Calculated properties

Ca3HfO8Sr3 (C2/m), +1% uniaxial strain along [001] by GGA-PBEsol -> electron effective mass m* 0.67 m_e
FTeY (P63/mmc) by TASK -> electron effective mass m* 0.48 m_e
cubic pyrochlore calcium pyrotantalate, +2% biaxial strain in the (001) plane by GGA-PBEsol -> electron effective mass m* 0.71 m_e
Ag2MgSe4Zr (I-4) by HSE -> electron effective mass m* 0.78 m_e
B2Ga2P3Sb (R3m), +1.5% biaxial strain in the (0001) plane by HSE -> electron effective mass m* 0.23 m_e
Ga2Mg2O5 (P63/mmc), on the lattice of Mg2In2O5 by TASK -> electron effective mass m* 0.32 m_e
ordered PbS0.75Te0.25 (C2/m), -0.75% uniaxial strain along [100] by r²SCAN -> electron effective mass m* 0.16 m_e
chalcopyrite copper gallium sulfide, +0.75% uniaxial strain along [100] by GGA-PBEsol -> electron effective mass m* 0.13 m_e; vs experiment: unstrained CuGaS2 (I-42d): electron mass = 0.13 m_e (phase-shift-difference)
AlGaIn2O6 (Cm), +0.5% biaxial strain in the (010) plane by mBJ -> electron effective mass m* 0.35 m_e
C3H2F6O4S2 (P21), at 4 GPa by PBEsol+D3(BJ) (remark: doubtful) -> electron effective mass m* 4.57 m_e
SrCa2As2 (P-3m1) by r²SCAN -> electron effective mass m* 0.71 m_e
C10H8N2S2 (P21/c), at 4.5 GPa by r²SCAN+D3(BJ) (remark: doubtful) -> electron effective mass m* 1.02 m_e